{"formula": "rock-salt titanium nitride", "sg": "Fm3̄m", "case": "+1% (111) biaxial strain", "xc": "DFT (PBEsol)", "density of states N(E) averaged over approximately EF ± 0.2 eV [states/eV per atom]": 0.412, "average vF [10⁵ m/s]": 7.125, "E_strain [meV per atom]": 3.148, "half-trace of the in-plane stress tensor (compression negative) [GPa]": 5.687}
{"formula": "hexagonal C1 N1 Ta1 Ti1", "sg": "P6̄m2", "xc": "r2SCAN meta-GGA", "formation energy from the elements [eV per atom]": -0.89}